We ran r2SCAN meta-GGA on a Zn atom (bonded to 4 O at 1.92 to 2.05 Å) in low-density non-crystalline InGaZnO4 (mass density 4.75 g/cm³) (defect-free, quenched sample 6) (remark: such values missed their lab check; a learned potential made the glass) and found that its C_Q(⁶⁷Zn) is 21.1 MHz and its quadrupole asymmetry parameter η is 0.65.